| formula | case | theory | interatomic distance d_O–Ga from the defect O, averaged over 3 adjacent Ga atoms [Å] |
|---|---|---|---|
| GaN | vacancy–oxygen complex (Vac_Ga–O_N), charge -2, Cs symmetry | PBEsol at r²SCAN's lattice | 1.905 |